crystal  space group  case  functional  result
rutile GeO2  -  point defect Nb_Ge  HSE06 hybrid DFT  nearest-neighbour Nb–O distance, charge state +1 1.94 Å; Nb dopant offset from the lattice site at q = +1 0.00 Å; nearest-neighbour Nb–O distance, charge state 0 1.98 Å; Nb dopant offset from the lattice site at q = 0 0.00 Å
orthorhombic perovskite PbZrO3  Pbam  point defect Nb_Pb, Wyckoff letter h, multiplicity 4, 8-fold coordinated by O, mean bond length 2.73 Å  HSE06 hybrid DFT  nearest-neighbour Nb–O distance, charge state +3 1.92 Å; Nb dopant offset from the lattice site at q = +3 0.47 Å; nearest-neighbour Nb–O distance, charge state +2 1.97 Å; Nb dopant offset from the lattice site at q = +2 0.61 Å; nearest-neighbour Nb–O distance, charge state +1 2.09 Å; Nb dopant offset from the lattice site at q = +1 0.67 Å